DFT results

MgTiO3 (R32), R32 order with 75% unlike pairs / MACE-MPA-0 (machine-learned potential) / energy relative to the R-3 order with 25% unlike pairs: 48.41 meV/atom